MACE-MPA-0 (machine-learned potential) gives MnIr5 in Cmmm, no. 65 a bulk modulus of 325 GPa. GGA-PBEsol predicts that ScAlTe2 in P-3m1 (4 + 4 superlattice) has a bulk modulus of 54 GPa. PET-OMat-S (machine-learned potential) predicts that TiMoCN in P-3m1, no. 164 has a bulk modulus of 275 GPa. GGA-PBEsol predicts that Hf2Au2InGa in R3m, no. 160 (1 + 1 superlattice) has a bulk modulus of 132 GPa.